First-principles data

Crystal & Symmetry & Case & Functional & Volume [A^3/atom] \\
\hline
Mn2N & P63/mmc & +3.6% biaxial strain in the (0001) plane & vdW-DF-cx & 9.0 \\